DFT results

monoclinic zirconium(IV) oxide [P21/c, #14], substitutional arsenic impurity at the oxygen site, charge +2, spin 1/2, on the O site with 3 Zr at a mean 2.09 Å, about C1 symmetry, nucleus: Zr with 6 O at 2.05 to 2.21 Å and 1 As at 2.58 Å, 2.58 Å from the atom with the most spin by PBEsol on HSE06 geometries (remark: this charge is never the stable one; the sign means little, as η is near 1) → ⁹¹Zr nuclear quadrupole coupling constant (NQCC) 39.4 MHz
tricarbonyl(1,3-cyclohexadiene)ruthenium adsorbed on amorphous Si2N2O with 1.7 NH2, 3.4 OH and 3.4 NH per nm², 0.85 intact molecules per nm² by r2SCAN+rVV10 (remark: not checked against measurements; one small patch, and a learned potential made the glass; the surface is metastable, as it has a lower form) → E_ads (negative for stable adsorption) -0.81 eV
(0001) surface of β-Si3N4 with 6.0 OH and 6.0 NH groups per square nanometre, reaction AcOH → OAc* + H* (by O-H scission, opening one of the surface's Si-N bonds; AcOH = acetic acid), 10 Pa gas pressure, 1.50 nm² cell by transition-state theory on rev-vdW-DF2//r2SCAN+rVV10 (remark: this method missed its lab check on sticking probabilities; a higher saddle may lie on the way; a lower path may exist; the slab has a lower form; with estimated vibrations) → log10(k/s⁻¹) from the adsorbed state at 250 °C -4.9
Ni3Sn4 [C2/m, #12], r²SCAN geometry, b < c < a setting by HSE06 + Boltzmann transport with a constant relaxation time (remark: the same calculation in r2SCAN missed its lab check on Hall coefficients for a constant mean free path; so anisotropic that a polycrystal's value can lie far from the mean) → ordinary RH at 295 K (low-field limit, directional average, negative if electron-like) 2.70 ×10⁻¹⁰ m³/C
gaseous Hf(CF3)(OMe)3, name: trimethoxo(trifluoromethyl)hafnium by r2SCAN-D4//ωB97X-D3(BJ) (remark: not checked against measurements; the ion is at best metastable; a dipole-bound anion wouldn't show in this basis) → adiabatic electron affinity Eea 0.09 eV
dmbd adsorbed on Ru(10-11), dmbd: 2,3-dimethylbutadiene by detailed balance with unit sticking on optB88-vdW//rev-vdW-DF2 (remark: the same calculation in rev-vdW-DF2 missed its lab check on binding energies) → common logarithm of the desorption rate coefficient k_des in s⁻¹ at 200 °C -9.3, common logarithm of the desorption rate coefficient k_des in s⁻¹ at 300 °C -4.4, common logarithm of the desorption rate coefficient k_des in s⁻¹ at 400 °C -1.1
Si0.5Ge0.5(100), with OH on each dimer's Si and H on its Ge, on alternate sides of the row, etch step (*Ge)2(*GeH)Si(OH) + HF(g) + H2O(g) → (*Ge)2(*GeH)SiF + H2O(g) + H2O(g) (HF replacing OH, with H2O as the proton's relay), at the Si that starts bonded to O at 1.66, Ge at 2.39, Ge at 2.39 and Ge at 2.46 Å, whose 1.66 Å bond breaks, 1.22 nm² cell by r2SCAN+rVV10 (remark: its k-points omit Γ, so the gap may be too wide; one random arrangement of the alloy) → pre-reaction highest occupied energy level of the slab with respect to vacuum -4.73 eV, position of the slab's lowest empty level prior to reaction, with the vacuum level set to zero -3.24 eV, vacuum-referenced energy of the slab's highest occupied state after reaction and desorption of any volatile product -4.95 eV, slab LUMO energy vs. vacuum after reaction, with any gas-phase product removed -3.45 eV
bare a-HfO2 slab, reaction Hf* + WF6(g) → [1 W in Hf's place, with 2 F adsorbed]* + HfF4(g) at a top Hf atom (originally bonded to 5 O), 1.19 nm^2 surface supercell by r2SCAN+rVV10 (remark: not checked against measurements; one patch of a glass that a learned potential made) → conversion reaction energy -2.63 eV
gas-phase reaction e + AlH2(AsH3) → AlH(AsH3) + H⁺ + 2e by CCSD(T)//ωB97X-D3(BJ) (remark: not checked against measurements) → thermochemical threshold at 0 K 15.91 eV
nickel [Fm-3m, #225], migration of the hydrogen interstitial, ferromagnetically ordered by PBEsol on rescaled RPBE geometries (remark: the same calculation in RPBE missed its lab check on activation energies) → Em (3D diffusion, without ZPE) 0.47 eV, activation energy for three-dimensional migration including RPBE zero-point energy 0.52 eV
reaction of adsorbed HCl with adsorbed O to give adsorbed OH and adsorbed Cl on the Si-terminated (112) surface of tetragonal WSi2 by r2SCAN+rVV10//rev-vdW-DF2 (remark: the same calculation in rev-vdW-DF2 missed its lab check; the surface itself rearranges; a lower minimum lies just before the saddle; the top lies below the separated reactants or products) → activation barrier from reactants adsorbed at infinite separation -0.02 eV
reaction SiCl* + H* → HCl* + Si* on Si-terminated CoSi2(111) by rev-vdW-DF2 → stretched Si-Cl bond length in the TS geometry (bond breaking) 2.64 Å, Cl-H bond length in the transition state (forming bond) 1.59 Å, abs(ν_imag) at the TS, rigid slab 800 1/cm, total net Bader charge of the adsorbed species in the TS geometry 0.06 e, ZPE correction to the forward barrier -0.12 eV
B at the Σ5 (001) twist grain boundary in bcc Mo, interstitial, 2.01 solute atoms per nm² by r2SCAN meta-GGA → minimum B-Mo distance 2.17 Å, QTAIM (Bader) atomic charge of the B solute -1.09 e, Δδn (normal expansion, relative to clean GB) 0.12 Å
magnesium monoxide [Fm-3m, #225], substitutional hafnium impurity at the magnesium site, lowest-energy configuration for each charge state by HSE06 hybrid DFT (remark: not checked against measurements) → relaxation volume for q = +1, EF at the VBM 8.5 Å³, V_rel (q = +1, EF = CBM) 18.9 Å³
single gas-phase pair of neutral Ni and Nb atoms, lowest electronic state obtained, classical binary collision, repulsive part of the potential only, energy in the centre-of-mass frame by scalar-relativistic LDA (remark: not checked against measurements) → momentum-transfer cross section at 100 eV 3.62 Å², momentum-transfer cross section at 300 eV 2.36 Å², momentum-transfer cross section at 1000 eV 1.36 Å², momentum-transfer cross section at 3000 eV 0.727 Å²
an isolated pair of neutral Ni and Hf atoms, lowest electronic state found, relative to the separate atoms by scalar-relativistic r2SCAN (remark: not checked against measurements) → interaction potential at an internuclear distance of 0.7 Å 695.8 eV, interaction potential at an internuclear distance of 0.8 Å 384.3 eV, interaction potential at an internuclear distance of 0.9 Å 219.7 eV